First-principles data

W2MoSi6 (0 0 1) (space group Fmmm), 20.4 Å thick film
functional: rVV10
remark: doubtful: it includes the strain energy of another functional's geometry
surface energy: 2.44 J/m²

aurous sulfate (space group Fddd), two-dimensional crystal, 1L
functional: r²SCAN+D3(BJ)
theoretical band gap: 2.11 eV